DFT results

formula & symmetry & case & functional & remark & result \\
\hline
ZnBe$_{4}$Se$_{5}$ & P2$_{1}$, no. 4 & - & DD-r2SCANH with spin-orbit coupling & - & computed VBM–CBM gap 4.26 eV \\
CaGd5Y2N8 & I4/mmm & - & r2SCAN & - & E$_{form}$ -1.68 eV/atom \\
TiMgGe3O9 & R-3, rhombohedral & - & r2SCAN & - & electronic contribution to the dielectric constant from r2SCAN 4.53 \\
PrHg3Te & Cmcm & - & r2SCAN & - & calculated density 10.27 g/cm^3; decomposition energy (negative if stable) 20 meV per atom; total density of states (TDOS) at E$_{F}$ 0.33 per eV per atom \\
Bi2WO6 & Pca21 & - & r2SCAN with spin-orbit coupling & - & valence-band-edge spin splitting calculated with r²SCAN 4 meV; r²SCAN linear spin-splitting constant α$_{VBM}$ 0.02 eV Å; Rashba contribution to the spin texture at the valence band edge (r2SCAN) 0.00 %; CB-edge spin splitting Δ$_{c}$ from r2SCAN 190 meV; r2SCAN k-linear spin-splitting coefficient at the CBM 0.63 eV Å \\
Na$_{2}$CdTe$_{2}$ & Ibam, no. 72 & - & r2SCAN+rVV10 & - & B$_{0}$ 22 GPa \\
La$_{4}$CuSb$_{4}$ & I$\bar{4}$2m, no. 121 & elements: metals & r2SCAN & another defect is cheaper & lowest antisite pair formation energy 5.58 eV \\
Ti$_{5}$Si$_{4}$ & P4$_{1}$2$_{1}$2, no. 92 & (101) surface plane & r2SCAN & - & surface formation energy 2.09 J/m^2 \\
CaMg$_{15}$O$_{16}$ & Cmmm, no. 65 & - & r2SCAN & - & α$_{V}$/3 at 300 K (r2SCAN, full QHA) 11.8 ppm/°C; proportion of the positive part of the thermal expansion coefficient α at 300 K cancelled by phonons with Grüneisen parameter γ < 0, from the r2SCAN functional 0.00 % \\
Ta$_{5}$Au$_{6}$C$_{4}$ & P$\bar{3}$m1, no. 164 & (0001) surface plane & r2SCAN & - & surface formation energy 1.10 J/m^2 \\
chromium diphosphide & Cmc2$_{1}$, no. 36 & - & r2SCAN & - & average volume per atom 12.8 Å^3/atom \\
ordered Sn$_{1.25}$Ge$_{0.75}$O$_{3}$ & R$\bar{3}$, no. 148 & - & r2SCAN & - & shear modulus 24 GPa; elastic modulus (E) 59 GPa \\